Simulation summary

At the HSE06 on r2SCAN geometries level, an O atom (bonded to 2 In and 1 Ga; 2.89 Å from the defect) at an O vacancy holding one H (charge +1; as H on metal; the missing O was bonded to 2 In and 1 Ga; nearest metals In at 2.0 Å, Ga at 2.0 Å, In at 2.1 Å, Ga at 3.0 Å and In at 3.5 Å) in low-density a-InGaZnO4 (ρ = 5.24 g/cm³) (remark: such values missed their lab check; a learned potential made the glass) shows a quadrupole coupling C_Q of ¹⁷O of 5.25 MHz.